When the (1 0 0) surface of Ni2Ag3 (space group C2/m, #12) (d_slab = 3.8 Å) is calculated with GGA-PBEsol, the mean nearest-neighbour distance is 2.562 Å, the film thickness measured between the outermost atomic centers is 3.224 Å and the smallest interatomic separation is 2.475 Å.
When the (1 0 0) surface of IrNiGe2 (space group Pmn21, #31) (d_slab = 3.6 Å) is calculated with GGA-PBE, the mean nearest-neighbour distance is 2.415 Å, the film thickness measured between the outermost atomic centers is 2.576 Å and the smallest interatomic separation is 2.415 Å.